Computed values

Calculations on orthorhombic Cr2MnMo3V6 in #65 with vdW-DF2 yield a formation energy of -0.1 eV per atom. Calculations on tetragonal Al3AsSb2 in #115 (on the lattice of Ga3AsSb2) with r²SCAN yield a mean distance to the nearest neighbour of 2.570 Å and a mean distance from the Al site to its 4 nearest neighbours of 2.591 Å.